* CoCp2 adsorbed on bare Ti(0001), coverage 0.84 per nm², intact: r2SCAN+rVV10 (remark: partly dissociated, with a bond stretched by over 18%; may include a change of the slab's magnetic state; the slab's magnetism is unchecked; the slab's magnetism is probably much exaggerated) shortest bond from adsorbate Co to surface Ti 2.35 angstrom, shortest bond from adsorbate C to surface Ti 2.07 angstrom, largest Δd(Co-C) on adsorption 2.455 angstrom, maximum adsorption-induced C–C bond length change 0.130 angstrom, largest Δd(C-H) on adsorption 0.028 angstrom